DFT results

Calculations on monoclinic InGaSe3 (No. 8) with HSE06@PBE yield a calculated band gap of 0.92 eV.
Calculations on rhombohedral HgZnTe2 (No. 160) (biaxially strained by +2% in the (0001) plane) with rev-vdW-DF2 yield a volume of 34.0 Å³/atom.